Calculations on the (110) facet of zincblende cuprous bromide (10.1-Å-thick slab) with PBE yield an ionization energy of 5.02 eV.

With PBEsol, we obtain for nitrogen substituting for oxygen (site 3 of 3) in silicon dioxide (space group Ima2, No. 46) (12.5% N-doped) a lattice constant a of 10.08 Å, a lattice constant b of 8.536 Å, a lattice constant c of 5.115 Å, a mean distance from the doped site to its 2 nearest neighbours of 1.701 Å and a change in volume per atom of 1.515 %.

Calculations on the (0001) surface of akimotoite (MgSiO3) (space group R-3) (4.6 Å film) with HSE06@PBE yield a calculated smallest direct gap of 4.928 eV. In experiments on bulk MgSiO3 (enstatite, Pbca), the band gap is 8.8 eV (300 K, normal-incidence specular reflectance).

With LDA, we obtain for neutral interstitial aluminum in ZnAl$_{6}$SiN$_{8}$ (space group Pm, No. 6) (relative to the pure elements, supercell of 32 atoms) (remark: doubtful: it includes the strain energy of another functional's geometry) a formation energy of 6.37 eV.

With r2SCAN+D3(BJ)-ATM, we obtain for the (010) facet of YScInN$_{3}$ (space group Imm2, No. 44) (4.7-Å-thick slab) an ionization energy of 3.88 eV.

Calculations on the (110) surface of Heusler Ni2MnSn (space group Fm-3m) (4.3 Å film) with PBE yield a surface energy of 1.24 J/m².

With PBEsol, we obtain for the (110) facet of beta′-MgAg (11.6-Å-thick slab) a mean distance to the nearest neighbour of 2.813 Å, a distance between the film's outermost nuclei of 9.450 Å and a shortest distance between two atoms of 2.770 Å.

Calculations on neutral antisite germanium on the tin sublattice in SnSi$_{2}$Ge$_{3}$ (space group P3m1, No. 156) (supercell of 24 atoms) with PBEsol yield a mean outward shift of the defect site's first shell of neighbours of -0.121 Å and a largest shift of a host atom of 0.148 Å.

With SevenNet-l3i5 (machine-learned potential), we obtain for a neutral cobalt vacancy in B2 CoFe (32-atom supercell, Co-rich conditions) a formation energy of 1.25 eV.

With r2SCAN+rVV10, we obtain for PtNiAl$_{3}$ (space group P3m1, No. 156) a volume of 14.7 Å³ per atom.

Calculations on the (11$\bar{2}$0) facet of ZrNbCN (space group R3m, No. 160) (9.6-Å-thick slab) with PBEsol yield a surface energy of 2.94 J/m².

Calculations on HfZrTi$_{2}$O$_{8}$ (space group C222, No. 21) with PBEsol yield a lattice constant a of 5.490 Å, a lattice constant b of 10.10 Å and a lattice constant c of 5.490 Å.

With PBE0@PBE, we obtain for the (11$\bar{2}$0) facet of CdZnS$_{2}$ (space group R3m, No. 160) (8.0-Å-thick slab) an ionization energy of 7.17 eV.

With SCAN, we obtain for a neutral carbon vacancy (site 2 of 2) in Nb$_{2}$CN (space group Imma, No. 74) (supercell of 32 atoms) a density of states within about 0.4 eV of the Fermi level of 0.337 states/eV per atom.

With LDA, we obtain for Cd4ZnS3Se2 (space group Imm2) a formation energy of -0.65 eV per atom.

Calculations on the (110) facet of MnAu$_{2}$Al (space group Fm$\bar{3}$m, No. 225) (4.5-Å-thick slab) with LDA yield a work function of 4.72 eV.